Calculated properties

| Compound | System | Method | Remark | Local band energy relative to EF in cation plane 1, with the defect minus without [eV] | Local band energy relative to EF in cation plane 2, with the defect minus without [eV] | Local band energy relative to EF in cation plane 3, with the defect minus without [eV] | Local band energy relative to EF in cation plane 4, with the defect minus without [eV] | Local band energy relative to EF in cation plane 5, with the defect minus without [eV] | Local band energy relative to EF in cation plane 6, with the defect minus without [eV] |
|---|---|---|---|---|---|---|---|---|---|
| (0001)-oriented wurtzite Al₀.₆₇Sc₀.₃₃N between shorted (111)-oriented platinum electrodes | 8 cation planes thick, ordered alloy with zigzag chains of the rarer cation, fcc Pt strained to fit the film, abrupt single-domain model, polarized from bottom to top, with one added H atom in the layer of cation plane 3 from the bottom, one per 55 Å², neutral cell, planes counted from the interface that the polarization points away from | r2SCAN+rVV10 | not checked against measurements | -0.23 | -0.35 | -0.74 | -0.54 | -0.45 | -0.32 |